Calculated properties

formula & system & theory & remark & result \\
\hline
thermal ALD of TiSi2 on Si-terminated C49-TiSi2(021) (axes a < c < b) from TiCl4, then Si3H8 & doses: 10 Pa for 2 s then 100 Pa for 10 s, with 5 s purges & a mean-field microkinetic model on r2SCAN+rVV10//rev-vdW-DF2 (worse than guessing on published processes) & this model missed its lab check; some by-products' volatility is assumed; no growth of TiSi2; that may be false, as this functional puts deposition too far uphill & net growth per cycle of silicon at a deposition temperature of 400 °C -0.0087 atoms/nm²; net growth per cycle of titanium at a deposition temperature of 400 °C 0.00 atoms/nm² \\
thermal ALD of TaSi2 on Si-terminated TaSi2(10-12) from TaH3Cp2, then Si2Cl6, then H2 & doses: 10 Pa for 2 s then 100 Pa for 10 s then 100 Pa for 10 s, with 5 s purges & a mean-field microkinetic model on optB88-vdW//rev-vdW-DF2 (worse than guessing on published processes) & this model missed its lab check; the model has no sink for the precursor's carbon, so any that stays limits growth; saturation is unsure, as dense layers rebuild the surface; no growth of TaSi2, with solid C favoured; that may be false, as this functional puts deposition too far uphill & net growth per cycle of silicon at a deposition temperature of 100 °C 0.00 atoms/nm²; net growth per cycle of tantalum at a deposition temperature of 100 °C 0.00 atoms/nm²; net growth per cycle of silicon at a deposition temperature of 200 °C 0.00 atoms/nm²; net growth per cycle of tantalum at a deposition temperature of 200 °C 0.00 atoms/nm² \\